{"formula": "IrBr₃", "sg": "No. 12", "xc": "hybrid DFT (HSE06)", "theoretical smallest valence-to-conduction band gap at the same k-point [eV]": 2.838}
{"formula": "Mg₂Pb₅S₄Se₃", "sg": "No. 160", "xc": "DFT (r2SCAN)", "theoretical smallest valence-to-conduction band gap at the same k-point [eV]": 1.010}
{"formula": "KNa2PO3S", "sg": "Cm", "case": "-0.5% biaxial strain in the (001) plane", "xc": "DD-RSH-CAM", "theoretical smallest valence-to-conduction band gap at the same k-point [eV]": 7.744}
{"formula": "CaBi₂O₄", "sg": "No. 166", "xc": "DD-r²SCANH", "theoretical smallest valence-to-conduction band gap at the same k-point [eV]": 4.174}